DFT results

Task: estimate the PBEsol on HSE06 geometries result for Mn on Si's site in 3C-SiC (F-43m) (3C polytype, charge +1, spin 1, about Td symmetry, nucleus: C with 4 Si at 1.88 to 1.89 Å, 3.62 Å from the atom with the most spin, mean of 12 alike) (remark: may be spin-contaminated).
Answer: isotropic ¹³C hyperfine coupling a 0.42 MHz, axial ¹³C hyperfine coupling b (A∥ = a + 2b) 0.54 MHz and net spin on the atom (in its Voronoi cell) 0.001 electrons

Q: What does PBEsol on HSE06 geometries give for substitutional Ag in cubic diamond (carbon) (charge 0, spin 3/2, about Td symmetry, nucleus: C with 4 C at 1.49 to 1.56 Å, 2.58 Å from the atom with the most spin, mean of 12 alike)?
A: The isotropic ¹³C hyperfine coupling a is -3.37 MHz, the axial ¹³C hyperfine coupling b (A∥ = a + 2b) is 0.64 MHz and the net spin on the atom (in its Voronoi cell) is 0.014 electrons.